{"formula": "3C-SiC", "sg": "F-43m, No. 216", "case": "point defect Y_{C}", "xc": "DD-RSH-CAM", "remark": "this method missed its lab check", "max. stable charge state q [e]": 4, "lower limit of the stable charge states [e]": 0.00}
{"formula": "amorphous In-Ga-Zn oxide (In:Ga:Zn = 1:1:4)", "case": "O atom (bonded to 1 Ga and 3 Zn; 3.46 Å from the defect) at an O vacancy holding one H (charge -1; as H on metal; the missing O was bonded to 4 Zn; nearest metals Zn at 1.5 Å, Zn at 1.7 Å, In at 2.1 Å, Zn at 2.7 Å and Zn at 3.3 Å)", "xc": "DFT-r2SCAN", "remark": "not checked against measurements; a learned potential made the glass; it may ionize in a larger cell; metals trap two of the electrons, and in HSE06 such forms are almost never as stable as charge +1; without the cell's charged background, about 0.2 eV higher per unit of positive charge; with the core hole its sign may differ", "initial-state O 1s core-level binding energy shift relative to the O average in the defect-free film [eV]": 0.56, "initial-state O 1s core-level binding energy shift relative to the same atom in the defect-free structure [eV]": -0.16}